Simulation summary

We ran r2SCAN+rVV10 on the reaction Si2H6(g) → SiH3* + SiH3* (dissociative adsorption; the two halves go to facing atoms of two dimer rows) at whichever two nearby dimer atoms give the lowest path (bare Si and bare Si) on clean Si(001)-2×1, strained by −1.5% in its plane (2.29 nm² cell) and found that its Si-Si distance at the transition state (a bond that the reaction forms, shorter of two) is 2.80 Å, its Si-Si distance at the transition state (a bond that the reaction forms, longer of two) is 3.25 Å, its Si-Si distance at the transition state (a bond that the reaction breaks) is 2.45 Å and its lower bound on the transition state's imaginary frequency is 87 cm-1.